Relaxed structures from a DFT study of interstitial C at the Si core of the 90° Shockley partial in SiC (F-43m)

They can include metastable forms and reference structures, such as a clean host or a free molecule. Learned potentials proposed many of the starting structures, and made any amorphous part.

The defect in the dipole's cell (C289Si288, charge -1, net moment 1 μB), relaxed in r2SCAN:
577
Lattice="15.0888 -15.1411 0.0158 16.9147 15.1411 -0.0209 0 0 12.3218" pbc="T T T"
Si 19.156 -9.756 0.016
C 19.14 -7.878 0.011
Si 20.907 -7.255 0.013
Si 10.237 -7.231 0.009
C 20.927 -5.382 0.009
C 10.26 -5.313 0.014
Si 22.699 -4.787 0.02
Si 12.08 -4.702 0.008
C 22.752 -2.901 0.018
C 12.175 -2.809 0.018
Si 14.023 -2.19 0.004
C 7.796 -0.291 0.002
C 14.304 -0.308 0.003
C 27.272 2.158 -0.006
C 11.088 2.363 -0.001
Si 7.601 2.94 0.007
Si 12.839 2.903 -0.002
C 18.159 4.732 -0.008
C 23.551 4.679 0.018
C 7.585 4.797 0.001
C 12.876 4.773 0.002
Si 25.354 5.331 -0.006
Si 9.349 5.401 -0.002
Si 14.637 5.381 -0.003
Si 19.953 5.351 -0.005
C 19.965 7.248 -0.009
C 9.341 7.253 0
C 14.638 7.259 -0.001
Si 11.106 7.859 0.017
Si 16.401 7.888 -0.009
Si 21.755 7.882 -0.005
C 11.081 9.721 0.042
Si 12.827 10.359 -0.003
Si 23.547 2.755 0.054
Si 24.522 -2.322 0.162
C 25.057 -0.499 0.595
C 26.591 -0.492 1.304
C 13.058 -12.935 1.534
Si 14.822 -12.299 1.538
C 14.742 -10.408 1.541
C 20.044 -10.396 1.549
Si 11.133 -9.803 1.543
Si 16.511 -9.776 1.545
C 11.13 -7.889 1.543
C 16.493 -7.888 1.543
Si 12.929 -7.251 1.542
Si 18.264 -7.257 1.548
Si 7.541 -7.239 1.547
C 12.965 -5.352 1.542
C 18.292 -5.373 1.543
C 7.531 -5.315 1.537
Si 20.066 -4.758 1.547
Si 14.77 -4.729 1.54
Si 9.34 -4.64 1.54
C 20.149 -2.872 1.536
C 3.779 -2.848 1.527
C 14.881 -2.839 1.539
C 9.33 -2.672 1.534
Si 21.923 -2.275 1.548
Si 26.965 -2.327 1.544
Si 5.545 -2.194 1.525
Si 16.696 -2.207 1.532
Si 11.273 -2.121 1.537
C 22.172 -0.384 1.481
C 5.233 -0.305 1.513
C 11.621 -0.251 1.523
C 16.952 -0.321 1.514
Si 3.454 0.32 1.517
Si 13.454 0.345 1.53
Si 18.768 0.307 1.49
Si 30.183 0.312 1.493
Si 8.583 0.465 1.513
C 3.273 2.215 1.524
C 13.661 2.232 1.536
C 18.967 2.195 1.521
C 8.477 2.33 1.534
Si 26.272 2.728 1.541
Si 15.436 2.85 1.532
Si 20.798 2.8 1.525
Si 5.014 2.861 1.531
Si 10.23 2.957 1.537
C 15.502 4.74 1.536
C 20.847 4.703 1.533
C 26.246 4.665 1.529
C 10.227 4.809 1.539
Si 6.704 5.395 1.537
Si 12 5.392 1.544
Si 17.278 5.365 1.532
C 22.662 7.24 1.538
C 17.287 7.254 1.531
Si 13.751 7.879 1.541
Si 19.064 7.88 1.53
C 13.713 9.755 1.54
C 19.023 9.771 1.521
Si 15.462 10.397 1.525
Si 20.799 10.403 1.52
C 15.37 12.283 1.51
Si 17.111 12.928 1.505
C 16.904 14.821 1.492
C 21.777 -7.886 1.551
Si 23.547 -7.291 1.554
C 23.541 -5.443 1.558
Si 25.29 -4.835 1.62
C 24.386 2.105 1.646
Si 22.655 5.322 1.557
C 11.992 7.254 1.553
C 25.262 -2.992 1.707
Si 23.921 0.231 1.859
Si 27.404 0.265 2.95
C 7.792 -0.298 3.01
C 19.55 -0.339 3.05
C 29.279 -0.335 2.992
Si 21.342 0.265 3.012
Si 29.036 2.821 3.049
C 18.017 12.291 3.049
Si 14.465 12.917 3.042
C 15.723 -12.931 3.076
Si 17.478 -12.298 3.081
C 12.052 -10.421 3.081
C 17.402 -10.411 3.083
Si 13.837 -9.781 3.08
Si 19.16 -9.776 3.087
C 8.439 -7.891 3.086
C 13.823 -7.886 3.081
C 19.136 -7.9 3.086
Si 15.608 -7.257 3.082
Si 20.899 -7.284 3.092
Si 10.233 -7.229 3.078
C 15.644 -5.367 3.08
C 20.905 -5.423 3.088
C 10.251 -5.31 3.068
Si 22.669 -4.849 3.092
Si 6.589 -4.712 3.079
Si 12.069 -4.695 3.074
Si 17.429 -4.738 3.081
C 22.676 -3.022 3.084
C 17.534 -2.851 3.074
C 27.847 -2.901 3.092
C 6.5 -2.826 3.063
C 12.153 -2.798 3.068
Si 2.86 -2.211 3.072
Si 14.01 -2.187 3.071
Si 19.324 -2.227 3.073
Si 8.292 -2.146 3.073
C 2.633 -0.319 3.065
C 14.295 -0.305 3.063
Si 0.832 0.317 3.055
Si 6.054 0.337 3.06
Si 16.102 0.322 3.058
Si 10.91 0.522 3.106
C 5.895 2.235 3.066
C 16.29 2.211 3.071
C 21.661 2.152 3.088
C 27.247 2.164 3.053
C 11.098 2.373 3.072
Si 18.088 2.835 3.066
Si 7.606 2.937 3.068
Si 12.843 2.911 3.076
C 18.158 4.727 3.071
C 23.547 4.676 3.119
C 7.587 4.793 3.072
C 12.878 4.779 3.083
Si 19.952 5.345 3.074
Si 25.353 5.327 3.077
Si 9.35 5.402 3.082
Si 14.637 5.383 3.078
C 19.962 7.243 3.07
C 9.34 7.256 3.085
C 14.638 7.259 3.079
Si 11.109 7.851 3.1
Si 16.4 7.887 3.072
Si 21.751 7.876 3.075
C 11.09 9.703 3.124
C 16.357 9.772 3.067
C 21.717 9.774 3.062
Si 12.826 10.361 3.087
Si 18.119 10.402 3.062
Si 23.535 2.755 3.176
Si 24.356 -2.349 3.26
C 23.845 -0.515 3.723
Si 8.86 0.53 4.229
C 22.307 -0.505 4.397
C 26.735 -0.38 4.536
C 13.041 -12.938 4.609
Si 14.814 -12.301 4.613
C 14.737 -10.41 4.619
C 20.047 -10.395 4.624
Si 11.15 -9.776 4.622
Si 16.509 -9.779 4.62
C 11.137 -7.868 4.619
C 16.49 -7.891 4.621
C 21.783 -7.894 4.635
Si 18.261 -7.262 4.622
Si 23.549 -7.289 4.644
Si 7.538 -7.24 4.629
Si 12.931 -7.24 4.618
C 18.287 -5.382 4.621
C 23.544 -5.432 4.644
C 7.53 -5.327 4.614
C 12.963 -5.343 4.613
Si 20.06 -4.773 4.623
Si 9.333 -4.651 4.598
Si 14.767 -4.725 4.616
C 20.136 -2.898 4.616
C 3.792 -2.841 4.613
C 14.874 -2.835 4.61
C 9.339 -2.735 4.576
Si 21.905 -2.331 4.606
Si 26.959 -2.272 4.622
Si 5.575 -2.194 4.623
Si 16.689 -2.205 4.611
Si 11.273 -2.123 4.605
C 5.282 -0.301 4.619
C 11.712 -0.263 4.623
C 16.93 -0.319 4.605
Si 3.476 0.322 4.609
Si 13.478 0.338 4.614
Si 18.738 0.311 4.592
Si 30.151 0.309 4.551
C 3.279 2.215 4.603
C 13.654 2.23 4.62
C 18.951 2.2 4.609
C 8.48 2.325 4.579
Si 15.43 2.849 4.616
Si 20.777 2.814 4.613
Si 26.342 2.808 4.627
Si 5.018 2.864 4.609
Si 10.224 2.958 4.618
C 15.5 4.738 4.617
C 20.839 4.712 4.619
C 26.281 4.711 4.612
C 10.231 4.806 4.624
Si 22.647 5.334 4.64
Si 6.713 5.379 4.623
Si 11.998 5.388 4.627
Si 17.277 5.363 4.614
C 11.992 7.25 4.638
C 22.658 7.244 4.62
C 17.288 7.253 4.612
Si 13.751 7.873 4.622
Si 19.066 7.879 4.611
C 13.715 9.746 4.621
C 19.027 9.772 4.603
Si 15.46 10.397 4.606
Si 20.805 10.408 4.605
C 15.365 12.285 4.59
Si 17.105 12.928 4.586
C 16.876 14.82 4.556
Si 25.3 -4.827 4.68
C 25.277 -2.974 4.732
C 24.561 2.14 4.731
Si 24.99 0.259 4.943
C 9.164 -0.217 5.849
Si 21.515 0.257 6.039
C 10.253 -5.306 6.144
Si 12.072 -4.697 6.149
C 6.564 -2.788 6.134
C 12.166 -2.805 6.14
Si 14.016 -2.188 6.148
Si 19.334 -2.225 6.145
C 2.603 -0.317 6.127
C 19.637 -0.342 6.091
C 29.361 -0.339 6.11
Si 0.81 0.317 6.123
Si 16.096 0.322 6.147
Si 27.569 0.264 6.069
C 21.694 2.154 6.129
Si 18.084 2.84 6.149
Si 29.048 2.832 6.142
C 16.357 9.771 6.147
C 21.734 9.788 6.145
Si 18.122 10.404 6.143
C 18.021 12.293 6.131
Si 14.469 12.908 6.131
C 15.716 -12.929 6.15
Si 17.471 -12.292 6.153
C 12.056 -10.412 6.163
C 17.402 -10.403 6.158
Si 13.84 -9.776 6.161
Si 19.16 -9.76 6.157
C 8.441 -7.884 6.169
C 13.823 -7.88 6.16
C 19.142 -7.881 6.161
Si 15.608 -7.254 6.16
Si 20.911 -7.265 6.17
Si 10.233 -7.224 6.157
C 15.642 -5.364 6.157
C 20.928 -5.388 6.168
Si 22.699 -4.789 6.182
Si 6.613 -4.675 6.151
Si 17.43 -4.738 6.158
C 22.752 -2.903 6.179
C 27.844 -2.916 6.159
C 17.536 -2.848 6.151
Si 2.867 -2.205 6.152
Si 8.463 -2.019 6.175
C 14.304 -0.307 6.155
Si 6.097 0.379 6.165
Si 10.853 0.41 6.158
C 16.286 2.211 6.155
C 27.272 2.159 6.155
C 5.878 2.262 6.152
C 11.036 2.291 6.167
Si 23.547 2.755 6.216
Si 7.62 2.871 6.164
Si 12.801 2.875 6.162
C 18.157 4.731 6.155
C 23.552 4.679 6.18
C 7.597 4.754 6.159
C 12.86 4.751 6.165
Si 25.354 5.333 6.156
Si 9.35 5.383 6.168
Si 14.625 5.369 6.159
Si 19.953 5.352 6.157
C 9.341 7.241 6.167
C 19.967 7.25 6.153
C 14.632 7.25 6.161
Si 11.104 7.852 6.181
Si 16.397 7.883 6.153
Si 21.758 7.889 6.157
C 11.08 9.716 6.205
Si 12.826 10.356 6.16
Si 24.521 -2.323 6.323
C 7.815 -0.246 6.593
C 25.057 -0.499 6.756
C 26.591 -0.492 7.465
C 22.172 -0.384 7.642
Si 18.769 0.308 7.648
C 13.058 -12.933 7.694
Si 14.822 -12.296 7.695
C 14.743 -10.405 7.7
C 20.035 -10.365 7.696
Si 11.133 -9.796 7.704
Si 16.513 -9.775 7.701
C 11.127 -7.877 7.701
C 16.493 -7.887 7.701
C 21.781 -7.892 7.709
Si 18.265 -7.258 7.703
Si 23.547 -7.293 7.715
Si 7.545 -7.223 7.708
Si 12.927 -7.246 7.7
C 18.291 -5.374 7.7
C 23.541 -5.444 7.719
C 7.551 -5.295 7.696
C 12.959 -5.346 7.695
Si 20.066 -4.758 7.705
Si 14.766 -4.727 7.697
Si 9.365 -4.643 7.686
C 20.148 -2.873 7.695
C 3.823 -2.823 7.694
C 14.875 -2.837 7.691
C 9.437 -2.733 7.684
Si 21.922 -2.274 7.708
Si 26.964 -2.328 7.706
Si 11.31 -2.15 7.681
Si 16.694 -2.206 7.688
Si 5.618 -2.131 7.674
C 5.195 -0.265 7.659
C 11.665 -0.277 7.687
C 16.956 -0.321 7.671
Si 3.436 0.331 7.663
Si 13.466 0.336 7.689
Si 30.179 0.313 7.654
C 3.259 2.226 7.676
C 13.643 2.222 7.699
C 18.969 2.197 7.681
Si 26.273 2.73 7.702
Si 15.424 2.847 7.694
Si 20.8 2.803 7.685
Si 4.985 2.909 7.676
Si 10.19 2.895 7.721
C 15.496 4.735 7.698
C 20.851 4.708 7.695
C 26.247 4.668 7.69
C 10.22 4.768 7.71
Si 22.658 5.33 7.718
Si 6.708 5.385 7.692
Si 11.984 5.368 7.707
Si 17.276 5.366 7.694
C 11.987 7.238 7.716
C 17.29 7.257 7.693
C 22.669 7.251 7.7
Si 13.745 7.869 7.703
Si 19.071 7.889 7.69
C 13.711 9.748 7.702
C 19.038 9.782 7.684
Si 15.46 10.394 7.687
Si 20.822 10.429 7.679
C 15.368 12.28 7.672
Si 17.109 12.929 7.667
C 16.895 14.822 7.653
Si 25.29 -4.837 7.782
C 24.387 2.107 7.808
C 8.437 2.326 7.765
C 25.262 -2.993 7.868
Si 23.921 0.232 8.02
Si 8.075 0.541 8.199
Si 27.404 0.267 9.111
C 15.719 -12.927 9.236
Si 17.472 -12.29 9.239
C 12.053 -10.417 9.241
C 17.401 -10.404 9.243
Si 13.838 -9.778 9.24
Si 19.157 -9.763 9.248
C 8.443 -7.882 9.247
C 13.822 -7.882 9.241
C 19.134 -7.891 9.246
Si 15.608 -7.255 9.242
Si 20.898 -7.279 9.248
Si 10.236 -7.223 9.244
C 15.641 -5.365 9.24
C 20.904 -5.42 9.245
C 10.257 -5.302 9.243
Si 12.078 -4.698 9.24
Si 17.429 -4.739 9.24
Si 6.656 -4.629 9.234
C 22.675 -3.019 9.244
C 17.531 -2.85 9.234
C 12.175 -2.805 9.239
C 6.652 -2.664 9.228
Si 2.873 -2.199 9.222
Si 14.025 -2.188 9.236
Si 19.323 -2.227 9.232
C 2.622 -0.307 9.218
C 14.315 -0.307 9.222
C 19.55 -0.338 9.21
C 29.279 -0.335 9.154
Si 0.826 0.321 9.213
Si 16.113 0.322 9.217
Si 21.342 0.267 9.172
Si 10.912 0.351 9.246
Si 5.995 0.515 9.163
C 16.293 2.211 9.227
C 21.663 2.155 9.248
C 27.248 2.165 9.214
C 5.811 2.374 9.241
Si 18.091 2.839 9.224
Si 29.038 2.823 9.209
Si 12.8 2.857 9.244
C 12.853 4.739 9.246
C 18.164 4.734 9.23
Si 25.355 5.332 9.237
Si 9.346 5.402 9.242
Si 14.623 5.364 9.238
Si 19.96 5.358 9.233
C 14.631 7.246 9.24
C 9.34 7.257 9.244
C 19.979 7.263 9.23
Si 16.397 7.883 9.233
Si 21.774 7.907 9.234
C 16.359 9.771 9.227
C 21.763 9.829 9.222
Si 12.825 10.359 9.247
Si 18.125 10.407 9.22
C 18.026 12.295 9.208
Si 14.463 12.917 9.203
Si 22.668 -4.845 9.25
C 27.846 -2.902 9.252
Si 8.614 -2.096 9.257
C 11.032 2.243 9.256
Si 23.537 2.758 9.336
Si 7.571 2.97 9.275
C 23.55 4.681 9.279
C 7.58 4.818 9.257
Si 11.108 7.849 9.26
C 11.09 9.702 9.285
Si 24.356 -2.347 9.42
C 9.158 -0.279 9.408
C 23.845 -0.514 9.883
C 22.307 -0.504 10.558
Si 5.6 -2.143 10.745
C 26.736 -0.379 10.697
C 5.284 -0.26 10.728
Si 30.153 0.31 10.714
C 15.366 12.287 10.748
Si 17.107 12.931 10.742
C 16.881 14.823 10.719
C 13.042 -12.937 10.77
Si 14.815 -12.3 10.775
C 14.738 -10.409 10.781
C 20.034 -10.362 10.805
Si 11.152 -9.775 10.785
Si 16.51 -9.777 10.784
C 11.139 -7.866 10.785
C 16.491 -7.89 10.784
C 21.778 -7.872 10.798
Si 18.262 -7.261 10.787
Si 23.548 -7.28 10.801
Si 7.545 -7.229 10.787
Si 12.934 -7.241 10.783
C 18.287 -5.381 10.783
C 23.544 -5.425 10.803
C 7.548 -5.3 10.782
C 12.965 -5.343 10.783
Si 20.06 -4.771 10.783
Si 25.3 -4.824 10.839
Si 9.366 -4.658 10.803
Si 14.77 -4.725 10.781
C 20.135 -2.897 10.776
C 3.817 -2.821 10.762
C 14.877 -2.835 10.78
C 9.409 -2.739 10.84
Si 21.905 -2.33 10.766
Si 26.959 -2.271 10.782
Si 16.692 -2.205 10.776
Si 11.333 -2.144 10.802
C 11.749 -0.288 10.78
C 16.934 -0.318 10.769
Si 3.469 0.337 10.75
Si 13.502 0.331 10.777
Si 18.741 0.312 10.754
C 3.261 2.227 10.772
C 13.66 2.224 10.779
C 18.954 2.203 10.768
C 8.461 2.338 10.806
Si 15.435 2.849 10.771
Si 20.779 2.817 10.772
Si 26.344 2.809 10.787
Si 4.982 2.909 10.789
Si 10.215 2.952 10.784
C 15.502 4.738 10.776
C 20.843 4.717 10.778
C 26.283 4.712 10.773
C 10.228 4.802 10.777
Si 22.65 5.34 10.799
Si 6.699 5.411 10.789
Si 11.996 5.384 10.787
Si 17.28 5.366 10.772
C 11.992 7.247 10.797
C 17.292 7.257 10.772
C 22.665 7.257 10.78
Si 13.751 7.872 10.782
Si 19.073 7.888 10.77
C 13.716 9.746 10.78
C 19.038 9.783 10.761
Si 15.461 10.398 10.765
Si 20.819 10.426 10.758
C 25.277 -2.972 10.892
C 24.562 2.141 10.891
Si 24.991 0.26 11.104
Si 8.818 0.522 11.055
Si 21.515 0.257 12.2
Si 27.57 0.265 12.231
C 15.716 -12.929 12.317
Si 17.469 -12.293 12.325
C 12.058 -10.415 12.324
C 17.4 -10.404 12.327
Si 13.84 -9.777 12.324
C 8.442 -7.884 12.329
C 13.825 -7.883 12.323
Si 15.609 -7.255 12.324
C 15.644 -5.365 12.322
Si 6.594 -4.702 12.317
Si 17.431 -4.737 12.322
C 27.845 -2.913 12.319
C 6.51 -2.813 12.305
C 17.538 -2.848 12.315
Si 2.866 -2.205 12.301
Si 19.336 -2.225 12.308
Si 8.305 -2.137 12.32
C 2.626 -0.314 12.289
C 19.637 -0.342 12.253
C 29.364 -0.338 12.272
Si 0.82 0.318 12.287
Si 16.099 0.323 12.312
Si 6.054 0.355 12.297
Si 10.888 0.513 12.255
C 5.888 2.25 12.31
C 16.291 2.212 12.313
C 21.694 2.154 12.289
Si 18.087 2.841 12.308
Si 29.049 2.831 12.304
C 16.359 9.774 12.305
C 21.724 9.782 12.304
Si 18.123 10.406 12.299
C 18.022 12.295 12.284
Si 14.471 12.909 12.29
